rhombohedral hafnium tantalum carbide (HfTaC2) [R-3m, rhombohedral], (10-10) plane strained biaxially by -3% by PET-OMat-S (machine-learned potential) → energy relative to the unstrained structure 40.19 meV per atom, mean in-plane stress σ_∥ (positive = tensile) -19.06 GPa
MgAg2SiTeSe3 [Cm] by DFT-PBEsol → E_f -0.40 eV/atom
orthorhombic W-Ru-Co compound W2Ru5Co [Amm2, orthorhombic] by DFT-PBEsol (remark: without LO-TO splitting) → ω_max(Γ) 262 1/cm
hexagonal zinc aluminum boride (ZnAl2B6) [P63/mmc, hexagonal] by SevenNet-0 (machine-learned potential) → maximum zone-centre phonon frequency ω_max of the modelled cell 914.2 1/cm, E_rel (reference: P6/mmm ordering, 50% unlike pairs) 26.00 meV per atom
Ti6Ga2Se [Fm-3m] by MACE-MPA-0 (machine-learned potential) → bulk modulus B_0 107 GPa
rhombohedral lithium scandium bismuth oxide (LiSc2BiO6) [R3, rhombohedral] by r2SCAN+rVV10+SOC → average electron effective mass 0.77 m₀
WAl8 [I4/mmm], -1% biaxial strain in the (001) plane by DFT-PBEsol → mean atomic volume 15.5 Å³/atom
hexagonal Ti-Pd compound TiPd7 [P-6m2, hexagonal] by MS-B86bl → mean atomic volume 14.8 Å³/atom
hexagonal Ta4SnC2Se [P-6m2, hexagonal], uniaxial [1-100] strain of -1.5% by DFT-PBEsol → calculated VBM–CBM gap 0.00 eV
YNiSb [F-43m], -1.6% biaxial strain in the (001) plane by DFT-PBEsol (remark: doubtful) → mean in-plane stress σ_∥ (positive = tensile) -3.942 GPa
WOF4 [C2/c] by HISS → calculated smallest valence-to-conduction band gap at the same k-point 7.106 eV
tetragonal Nb-Rh-Al compound NbRhAl5 [P4/mmm, tetragonal] by DFT-r2SCAN → calculated VBM–CBM gap 0.00 eV